Calculated properties

amorphous In-Ga-Zn oxide (In:Ga:Zn = 1:2:1), O atom (bonded to 2 In and 2 Zn at 2.00 to 2.30 Å), defect-free, quenched sample 6; LAK on r²SCAN geometries (remark: such values missed their lab check; a learned potential made the glass); C_Q(¹⁷O) 1.59 MHz
amorphous Ga-Zn oxide (Ga:Zn = 1:1), O atom (bonded to 2 Ga and 1 Zn at 1.82 to 1.93 Å), defect-free, quenched sample 5; r²SCAN with semicore states (remark: such values missed their lab check; a learned potential made the glass; the sign means little, as η is near 1); C_Q(¹⁷O) 4.76 MHz
amorphous In-Zn oxide (In:Zn = 1:1), O atom (bonded to 1 In and 3 Zn; 3.92 Å from the defect) at an O vacancy with one H 4.6 Å away (charge -1; as H on metal; the missing O was bonded to 3 In and 1 Zn; the metals nearest to the vacant site are In at 1.7 Å, In at 2.3 Å, In at 2.5 Å, In at 2.5 Å and Zn at 3.5 Å); HSE06 on r²SCAN geometries (remark: such values missed their lab check; a learned potential made the glass; it may ionize in a larger cell; metals trap two of the electrons, and in HSE06 such forms are almost never as stable as charge +1; the sign means little, as η is near 1); C_Q(¹⁷O) -2.58 MHz
amorphous In-Ga-Zn oxide (In:Ga:Zn = 1:1:2), O atom (bonded to 3 In and 1 Zn at 1.90 to 2.52 Å), defect-free, quenched sample 8; LAK on r²SCAN geometries (remark: such values missed their lab check; a learned potential made the glass); C_Q(¹⁷O) -1.95 MHz
amorphous InGaZnO4 (cooled at 3 K/ps), O atom (bonded to 3 In at 2.06 to 2.13 Å), defect-free, quenched sample 6; LAK on r²SCAN geometries (remark: such values missed their lab check; a learned potential made the glass); C_Q(¹⁷O) 4.19 MHz
In-Ga-Zn oxide (amorphous, 2:3:1 metal atomic ratio), O atom (bonded to 3 In; 3.69 Å from the defect) at an O vacancy (charge +2; the missing O was bonded to 2 In and 1 Ga; nearest metals In at 1.7 Å, Ga at 2.1 Å, In at 2.5 Å, Ga at 2.8 Å and Zn at 3.0 Å); HSE06 on r²SCAN geometries (remark: such values missed their lab check; a learned potential made the glass; includes a lasting rearrangement of the glass); C_Q(¹⁷O) 5.80 MHz
amorphous Ga2O3, O atom (bonded to 3 Ga; 3.97 Å from the defect) at interstitial H (charge -1; as a hydroxyl; nearest metals Ga at 2.4 Å, Ga at 2.5 Å, Ga at 2.8 Å, Ga at 3.0 Å and Ga at 3.0 Å); LAK on r²SCAN geometries (remark: such values missed their lab check; a learned potential made the glass; metals trap two of the electrons; includes a lasting rearrangement of the glass); C_Q(¹⁷O) 5.56 MHz
amorphous In-Ga-Zn oxide (In:Ga:Zn = 2:1:3), O atom (bonded to 1 In, 1 Ga and 2 Zn; 2.52 Å from the defect) at an O vacancy holding one H (charge -1; as H on metal; the missing O was bonded to 2 In and 2 Zn; nearest metals Zn at 1.7 Å, In at 1.8 Å, Zn at 2.0 Å, In at 2.4 Å and In at 3.5 Å); LAK on r²SCAN geometries (remark: such values missed their lab check; a learned potential made the glass; it may ionize in a larger cell; metals trap two of the electrons, and in HSE06 such forms are almost never as stable as charge +1); C_Q(¹⁷O) -2.72 MHz
amorphous Ga-Zn oxide (Ga:Zn = 1:5), O atom (bonded to 4 Zn; 2.70 Å from the defect) at an O vacancy holding one H (charge -1; as H on metal; the missing O was bonded to 4 Zn; nearest metals Zn at 1.6 Å, Zn at 1.8 Å, Zn at 1.8 Å, Zn at 2.5 Å and Zn at 3.4 Å); HSE06 on r²SCAN geometries (remark: such values missed their lab check; a learned potential made the glass; metals trap two of the electrons, and in HSE06 such forms are almost never as stable as charge +1); C_Q(¹⁷O) 1.81 MHz
amorphous In-Ga-Zn oxide (In:Ga:Zn = 1:3:6), O atom (bonded to 1 In, 1 Ga and 1 Zn at 1.82 to 2.12 Å) (the higher in coupling of 2 such), defect-free, quenched sample 8; LAK on r²SCAN geometries (remark: such values missed their lab check; a learned potential made the glass); C_Q(¹⁷O) 3.73 MHz
amorphous Ga-Zn oxide (Ga:Zn = 2:1), O atom (bonded to 3 Ga; 3.17 Å from the defect) at an O vacancy (charge +2; the missing O was bonded to 2 Ga and 1 Zn; nearest metals Ga at 2.0 Å, Ga at 2.4 Å, Zn at 2.9 Å, Ga at 3.0 Å and Zn at 3.7 Å); LAK on r²SCAN geometries (remark: such values missed their lab check; a learned potential made the glass; includes a lasting rearrangement of the glass); C_Q(¹⁷O) 4.80 MHz
In-Ga-Zn oxide (amorphous, 2:1:2 metal atomic ratio), O atom (bonded to 1 Ga and 2 Zn; 3.02 Å from the defect) at an O vacancy (charge +2; the missing O was bonded to 2 In and 1 Ga; nearest metals Ga at 2.0 Å, In at 2.4 Å, In at 2.4 Å, Zn at 3.1 Å and Ga at 3.3 Å); LAK on r²SCAN geometries (remark: such values missed their lab check; a learned potential made the glass); C_Q(¹⁷O) 1.47 MHz
amorphous In-Ga oxide (In:Ga = 3:1), O atom (bonded to 3 In; 3.71 Å from the defect) at interstitial H (charge -1; as H on metal; nearest metals In at 1.8 Å, Ga at 2.1 Å, In at 2.7 Å, In at 2.9 Å and In at 3.3 Å); LAK on r²SCAN geometries (remark: such values missed their lab check; a learned potential made the glass; usually not the lowest form at this charge); C_Q(¹⁷O) 4.12 MHz
In-Ga-Zn oxide (amorphous, 1:3:2 metal atomic ratio), O atom (bonded to 1 In, 1 Ga and 1 Zn at 1.82 to 2.24 Å), defect-free, quenched sample 6; LAK on r²SCAN geometries (remark: such values missed their lab check; a learned potential made the glass); C_Q(¹⁷O) 2.48 MHz
In-Ga-Zn oxide (amorphous, 5:1:3 metal atomic ratio), O atom (bonded to 4 In; 3.51 Å from the defect) at an O vacancy holding one H (charge +1; as H on metal; the missing O was bonded to 4 In; nearest metals In at 2.0 Å, In at 2.0 Å, In at 2.3 Å, In at 3.6 Å and In at 3.6 Å); r2SCAN (remark: such values missed their lab check; a learned potential made the glass); C_Q(¹⁷O) 4.15 MHz; quadrupolar asymmetry parameter ηQ 0.85
In-Ga-Zn oxide (amorphous, 1:4:1 metal atomic ratio), O atom (bonded to 2 In and 1 Ga; 3.14 Å from the defect) at interstitial H (charge -1; as a hydroxyl; nearest metals Ga at 2.4 Å, Zn at 2.4 Å, Ga at 2.5 Å, Ga at 2.5 Å and In at 2.8 Å); LAK on r²SCAN geometries (remark: such values missed their lab check; a learned potential made the glass; metals trap two of the electrons, and in HSE06 such forms are almost never as stable as charge +1); C_Q(¹⁷O) 4.70 MHz